DFT results

formula & space group & case & theory & remark & result \\
\hline
Nb6Mn5Ru & Immm & neutral Nb vacancy (next to 6 Mn, 6 Nb and 2 Ru), 24-atom cell & r2SCAN & - & average outward movement of the atoms coordinating the defect site -0.005 Å; displacement d_max of the most displaced host atom 0.132 Å \\
K₂P₃ & Fddd & neutral K self-interstitial, supercell size: 40 atoms, chemical potential limit: P-rich & PBEsol & - & formation energy 1.97 eV \\
GdCu₂O₄ & I4₁/a & neutral Gd antisite on the Cu site, 28-site supercell, all Δμ = 0 relative to the elemental phases & PBEsol & - & formation energy -5.02 eV \\
Mo₂STe₃ & C2/m & 2D sheet, 1-layer-thick film & HLE17 & doubtful & ionization potential 6.47 eV \\
Zr₂Ni₂Si₃ & P2₁/m & - & LDA & - & density of electronic states g(E) within roughly 0.4 eV on either side of the Fermi level 0.471 states/eV per atom \\
NiSiP₂ & P3m1 & - & PBEsol & - & calculated energy gap 0.00 eV \\
Sr₂CaMg₃ & - & film, in (110) orientation,, thickness: approx. 9 Å, indexing: ordered cell, substitution: Ba for outermost Ca & HISS+SOC & - & work function 2.79 eV \\
RuIr & Pmma & - & r2SCAN+rVV10 & - & density of electronic states g(E) within roughly 0.2 eV on either side of the Fermi level 0.886 states/eV per atom; mean magnitude of the group velocity on the Fermi surface 5.099 10⁵ m/s \\
SrAl₄O₇ & C2/c & Ag-on-Sr substitution, sublattice concentration 1/4 & WC & - & total spin magnetic moment of the cell 1 Bohr magnetons; largest single-site spin moment (m_max) 0.412 Bohr magnetons \\
Ag2Sn3Se8 & C2/m & - & PET-MAD-S 1.6 (machine-learned potential) & - & B0 41 GPa \\
Ru4Rh3 & P63/m & neutral Rh-on-Ru antisite (next to 5 Rh and 7 Ru), 28-atom cell & r2SCAN+SOC & - & density of electronic states g(E) within roughly 0.4 eV on either side of the Fermi level 1.049 states/eV per atom \\
Cu3Au-type TiIr₃ (1 1 1) surface & - & thickness t = 11.1 Å & r2SCAN & - & calculated energy gap 0.00 eV \\
Ta₄Rh₅In (1 1 0) surface & P4/mmm & thickness t = 6.1 Å & HSE12s & - & density of electronic states g(E) within roughly 0.2 eV on either side of the Fermi level 0.590 states/eV per atom \\
WVS3Se & P3m1 & Sb substituting for S (site 1 of 6), 1 in 18 & BEEF-vdW & - & substitutional energy 2.62 eV \\
Hf₅Te₄ & I4/m & - & optPBE-vdW & - & density of electronic states g(E) within roughly 0.4 eV on either side of the Fermi level 0.592 states/eV per atom \\
Fe₅CoPd₂Pt₂ & Pmm2 & - & r2SCAN & - & calculated energy gap 0.00 eV \\
brownmillerite-type Ca₂Al₂O₅ & - & Ru-on-Al substitution (4-fold site), sublattice concentration 1/8 & DD-RSH-CAM & doubtful & calculated largest eigenvalue gap in the neighborhood of the Fermi level 4.851 eV \\
Mo₄NiCuAl₁₀ & Pmmm & - & PBEsol & - & density of electronic states g(E) within roughly 0.4 eV on either side of the Fermi level 0.465 states/eV per atom \\
Sr3TiAl2O9 & P-3m1 & neutral Sr vacancy (site 1 of 2), 45-atom cell & M11-L & - & density of electronic states g(E) within roughly 0.4 eV on either side of the Fermi level 0.665 states/eV per atom \\
Zr3Nb2CN4 & Cm & W substituting for Nb (next to 3 C and 3 N), 1 in 6 & r2SCAN & - & density of electronic states g(E) within roughly 0.4 eV on either side of the Fermi level 0.319 states/eV per atom \\
NbMoSi (0 0 1) surface & Pnma & thickness t = 8.0 Å & r2SCAN+rVV10 & - & density of electronic states g(E) within roughly 0.2 eV on either side of the Fermi level 0.713 states/eV per atom \\
SrZn₂F₆ & P3̄1m & - & PBEsol & - & elastic stiffness coefficient c44 36.87 GPa; Hill-averaged Poisson ratio 0.344; longitudinal wave velocity of the polycrystalline aggregate 4.992 km/s; transverse elastic wave velocity in the polycrystal 2.436 km/s; θD from elastic constants 336.7 K \\
GdGaO3 & C2/m & - & SevenNet-0 (machine-learned potential) & - & volume 13.0 Å3/atom \\
FeRu4Co4Ni & P4/m & - & PBEsol+SOC & doubtful & magnetization M 0.84 μ_B/atom \\
SrLaSi₃ & Cmcm & neutral La antisite on the Sr site, periodic cell with 30 atoms & r2SCAN & - & average outward movement of the atoms coordinating the defect site -0.031 Å; displacement d_max of the most displaced host atom 0.099 Å \\
MnFe₄PtNi₂ (0 1 0) surface & Cm & thickness t = 4.1 Å & LDA & - & density of electronic states g(E) within roughly 0.2 eV on either side of the Fermi level 1.067 states/eV per atom; spin polarization P close to the Fermi level -42.14 %; largest single-site spin moment (m_max) 4.095 Bohr magnetons \\
CoAl₂TeO₈ (1 0 0) surface & Cmmm & thickness t = 9.2 Å & HSE06 & doubtful & calculated energy gap 0.27 eV \\
MgCd₃Hg₃S₇ & Cm & Au-on-Hg substitution (site 3 of 3), 16.7% Au-doped & HSE06 & - & calculated largest eigenvalue gap in the neighborhood of the Fermi level 1.129 eV; calculated highest occupied to lowest unoccupied eigenvalue gap 0.000 eV \\
SrPdZnSn₂ & P4/nmm & - & r2SCAN & - & density of electronic states g(E) within roughly 0.2 eV on either side of the Fermi level 0.383 states/eV per atom \\
BaAuNiSn₂ (1 0 0) surface & P4/nmm & thickness t = 9.4 Å & LDA & - & work function 3.87 eV \\
Hf₃TiSe₄Te₄ & P3m1 & Bi-on-Se substitution (site 3 of 4), sublattice concentration 1/12 & HSE06+D3(BJ) & - & density of electronic states g(E) within roughly 0.4 eV on either side of the Fermi level 0.196 states/eV per atom \\
Co₂PtNi & P4/mmm & neutral O interstitial, periodic cell with 32 atoms & HSE06 & - & total spin magnetic moment of the cell 43.37 Bohr magnetons; largest single-site spin moment (m_max) 2.300 Bohr magnetons \\